Computed values

When InGaAl4As6 [#21] is calculated with PET-OMat-S (machine-learned potential), the shear modulus (Hill average) is 36.30 GPa, the Young's modulus (Hill average) is 91.16 GPa, the highest zone-centre vibration of the computed cell is 366.4 cm⁻¹, the energy of mixing from GaAl2As3 and InAl2As3 in the I-4m2 structure is 1.343 meV/atom, the Poisson's ratio (Hill average) is 0.256 and the Vickers hardness (empirical estimate) is 5.481 GPa. We ran PET-OMAD-S (machine-learned potential) on In8TeSeS6 [Cm] (remark: doubtful: it relaxed to a cell whose proportions differ from the given one's by over 8%) and found that its shear modulus (Hill average) is 17.24 GPa, its Young's modulus (Hill average) is 43.22 GPa, its highest zone-centre vibration of the computed cell is 300.1 cm⁻¹, its energy of mixing from In4SeS3 and In4TeS3 in the Pm structure is 2.011 meV/atom, its Poisson's ratio (Hill average) is 0.254 and its longitudinal speed of sound in a polycrystal is 3.069 km/s. When zinc-blende SiGe [F-43m] is calculated with PBEsol, the shear modulus (Hill average) is 54.82 GPa, the Young's modulus (Hill average) is 132.8 GPa, the elastic constant C11 is 131.6 GPa, the elastic constant C12 is 49.12 GPa, the elastic constant C44 is 66.33 GPa and the Poisson's ratio (Hill average) is 0.211. When Co$_2$Ni$_2$Al$_3$In [I4mm] is calculated with PET-OMat-S (machine-learned potential), the shear modulus (Hill average) is 60.51 GPa, the Young's modulus (Hill average) is 160.3 GPa, the highest zone-centre vibration of the computed cell is 354.5 cm⁻¹, the energy of mixing from CoNiIn2 and CoNiAl2 in the P4/mmm structure is 46.73 meV/atom, the Poisson's ratio (Hill average) is 0.325 and the longitudinal speed of sound in a polycrystal is 5.767 km/s.